Within r²SCAN, the neutral nitrogen vacancy in Ta₄NbVN₆ (space group P6̄) (36-atom cell) is found to have a mean outward relaxation of the nearest neighbours around the defect of -0.003 Å and a maximum displacement of a host atom from its unrelaxed position of 0.087 Å. Within r²SCAN, a neutral Li-on-Rh antisite in Li2CuRhO4 (space group P2/m) (32-atom cell) is found to have a mean outward relaxation of the nearest neighbours around the defect of 0.120 Å and a maximum displacement of a host atom from its unrelaxed position of 0.321 Å. Within r²SCAN, the neutral antimony vacancy in CsSnSb (space group C2/m) (36-atom cell) is found to have a mean outward relaxation of the nearest neighbours around the defect of -0.432 Å and a maximum displacement of a host atom from its unrelaxed position of 0.577 Å. Within rVV10, a neutral Sn vacancy (next to 2 Se and 1 Te) in Sn3Ge5Se5Te3 (space group Pm) (32-atom cell) is found to have a mean outward relaxation of the nearest neighbours around the defect of 0.148 Å and a maximum displacement of a host atom from its unrelaxed position of 0.396 Å. Within r²SCAN, the neutral tellurium vacancy (next to 1 Mg and 3 Zn) in MgZn₃S₂Te₂ (space group Pm) (32-atom cell) is found to have a mean outward relaxation of the nearest neighbours around the defect of -0.320 Å and a maximum displacement of a host atom from its unrelaxed position of 0.771 Å. Within r²SCAN, a neutral As vacancy (7-fold site) in Ba2Cd2As3 (space group C2/m) (42-atom cell) is found to have a mean outward relaxation of the nearest neighbours around the defect of -0.062 Å and a maximum displacement of a host atom from its unrelaxed position of 0.340 Å. Within r²SCAN+rVV10, the neutral nitrogen vacancy (site 2 of 2) in molybdenum(VI) nitride trichloride (MoNCl₃) (space group P1̄) (40-atom cell) (remark: doubtful: the result may have an error that comes from the set-up or the analysis) is found to have a mean outward relaxation of the nearest neighbours around the defect of 0.750 Å. A neutral W vacancy in NbWGeSi3 (space group P4mm) (24-atom cell) was studied in r²SCAN, where its mean outward relaxation of the nearest neighbours around the defect equals -0.027 Å and its maximum displacement of a host atom from its unrelaxed position equals 0.048 Å. A neutral Mo vacancy (next to 2 Mo and 6 Ta) in Ta2Mo5 (space group R-3m) (28-atom cell) was studied in r²SCAN, where its mean outward relaxation of the nearest neighbours around the defect equals -0.053 Å and its maximum displacement of a host atom from its unrelaxed position equals 0.060 Å. Neutral antisite antimony on the zinc sublattice (site 1 of 2) in Zn₃GeSb₄ (space group I4̄2m) (32-atom cell) was studied in r²SCAN, where its mean outward relaxation of the nearest neighbours around the defect equals 0.224 Å and its maximum displacement of a host atom from its unrelaxed position equals 0.225 Å. The neutral arsenic vacancy (site 5 of 6) in Ga₃Al₅As₈ (space group Pmm2) (64-atom cell) was studied in r²SCAN, where its mean outward relaxation of the nearest neighbours around the defect equals -0.238 Å and its maximum displacement of a host atom from its unrelaxed position equals 0.306 Å. The neutral sulfur vacancy in Cs₂Lu₂Bi₂S (space group I4/mmm) (35-atom cell) was studied in r²SCAN, where its mean outward relaxation of the nearest neighbours around the defect equals -0.073 Å and its maximum displacement of a host atom from its unrelaxed position equals 0.073 Å. Within r²SCAN, a neutral Pd vacancy (site 4 of 4) in Cr2Pd9Sb (space group P4/mmm) (24-atom cell) is found to have a mean outward relaxation of the nearest neighbours around the defect of -0.041 Å and a maximum displacement of a host atom from its unrelaxed position of 0.182 Å. A neutral Ba vacancy in BaCoS2O8 (space group R-3) (48-atom cell) was studied in r²SCAN, where its mean outward relaxation of the nearest neighbours around the defect equals 0.090 Å and its maximum displacement of a host atom from its unrelaxed position equals 0.135 Å. Within r²SCAN, neutral antisite platinum on the gold sublattice in Pt₆AuIn (space group P4/mmm) (32-atom cell) is found to have a mean outward relaxation of the nearest neighbours around the defect of -0.022 Å and a maximum displacement of a host atom from its unrelaxed position of 0.024 Å. Within r²SCAN+D3(BJ), the neutral vanadium vacancy (next to 6 S) in W₂V₂S₅Se₃ (space group P3m1) (36-atom cell) is found to have a mean outward relaxation of the nearest neighbours around the defect of 0.392 Å and a maximum displacement of a host atom from its unrelaxed position of 1.018 Å.